dissociation of adsorbed AlF₃ into adsorbed AlF₂ and F on Ru(0001) / harmonic transition-state theory on rev-vdW-DF2 (remark: this method missed its lab check on barriers) / log10 of the forward rate constant in s⁻¹ (200 °C): 3.0 / log10 of the forward rate constant in s⁻¹ (300 °C): 4.8 / log10 of the forward rate constant in s⁻¹ (400 °C): 6.1 / log10 of the backward rate constant in s⁻¹ (300 °C, per site at unit coverages): 11.6 / log10 of the reaction probability per collision from the gas (300 °C): 0.0